Calculated properties

Experimentally, the (110) surface of ZnTe (F-43m) has a surface energy of 0.56 J/m² ((110) face, fracture energy, fracture experiments). PET-OMat-S (machine-learned potential) predicts that ZnTe(110) surface (10.9 Å film) has a surface formation energy of 0.24 J/m².